Simulation summary

formula & system & theory & remark & E$_{diss}$ at 0 K [eV] \\
\hline
the gas-phase dissociation Sn(dmae)2⁻ (rearranged) → Sn(dmae)⁻ (rearranged) + dmae & dmae: 2-dimethylaminoethoxo & ωB97M-V//ωB97X-D3(BJ) & not checked against measurements; the ion is at best metastable & 3.43 \\